Simulation summary

At the DFT-r2SCAN level, In₃Ga₂ScN₆ (space group C2/m, monoclinic) shows a hole eff. mass (directional harmonic avg.) of 0.611 m_e.
At the DFT-PBE level, WTa₇ (space group Im3̄m, cubic) (ε_biax = +1.5% in the (001) plane) shows a mass per unit volume of 16.61 g/cm³, a mean distance to the closest neighbouring atom of 2.867 Å, a shortest Ta–X distance (X in the first shell) of 2.867 Å, a maximum first-shell bond length around tantalum of 2.867 Å and a perpendicular strain ε⊥ along the (001) normal of -1.742 %.
According to DFT-PBEsol, Pt₃Zr₂Ba₂O₈ (space group I4/mmm, tetragonal) (in the Ba₂Zr₂Ni₃O₈ lattice) has a mean distance to the closest neighbouring atom of 2.114 Å and an average distance from the Pt site to its 4 nearest neighbors of 1.947 Å.
At the DFT-PBEsol level, Sn₄ZnPdY₂ (space group P4/mmm, tetragonal) shows an enthalpy of formation of -0.59 eV atom⁻¹.
At the DFT-PBEsol level, GaYN2 (space group P-6m2) shows a mass per unit volume of 5.428 g/cm³, a mean distance to the closest neighbouring atom of 2.167 Å, a unit cell dimension a of 3.754 Å, a c lattice constant of 4.678 Å and an average distance from the Y site to its 3 nearest neighbors of 2.167 Å.
At the vdW-DF-C09 level, 21R-SiC (space group R3m) (-1.6% biaxial strain in the (0001) plane) shows a conduction-band effective mass of 0.51 m_e. In experiments on unstrained SiC (phase not stated), the electron mass is 0.6 m_e.
At the DFT-r2SCAN level, a sheet of In2ClBr shows a unit cell dimension a of 4.460 Å, a mean distance to the closest neighbouring atom of 2.870 Å, a distance between the outermost atomic planes of 3.532 Å, a shortest Cl–X distance (X in the first shell) of 2.835 Å and a maximum first-shell bond length around chlorine of 3.230 Å.
According to DFT-r2SCAN, AlGa₂Sb₃ (space group P3m1, trigonal) has a hole eff. mass (directional harmonic avg.) of 0.101 m_e.